r2SCAN gives Ca3Ga2P4 (Pnnm, No. 58) a bulk over shear modulus of 1.47, a longitudinal sound speed of 5.83 km/s, a transverse sound speed of 3.49 km/s, a mean sound speed of 3.86 km/s, a Debye temperature of 410 K and a minimum lattice thermal conductivity of 0.91 W/(m K).